Task: estimate the SevenNet-l3i5 (machine-learned potential) result for tetragonal MgCdTe2 (P-4m2) (uniaxially strained by -2.4% along [001]).
Answer: volume 35 Å³/atom